DFT results

r²SCAN run on calcium metasilicate in #14 finished: hole effective mass along the b axis = 3.6 m_e, effective mass of holes in the c direction = 8.6 m_e
r²SCAN+rVV10 run on arsenic monosulfide in #19 finished: hole effective mass along the b axis = 1.1 m_e, effective mass of holes in the c direction = 2.2 m_e, a-axis hole mass mh,a = 2.8 m_e
r²SCAN run on Li5USe5 in C2/m finished: hole effective mass along the b axis = 2.1 m_e, effective mass of holes at 21° to the c-axis = 3.0 m_e, effective mass of holes at an angle of 5° to [101] = 3.9 m_e
r²SCAN+U run on K3V(PO4)2 in #164 finished: mh* (ab plane) = 3.2 m_e